## monoclinic InAl7As7P [Cm]
GFN1-xTB (tight binding) results
volume: 22.1 Å³/atom

## NiAs-type NbS [P63/mmc], +3% uniaxial strain along [1-100]
GW (G0W0 from PBEsol) results
density of states within about 0.2 eV of the Fermi level: 0.665 states/eV per atom
mean Fermi velocity: 5.533 10⁵ m/s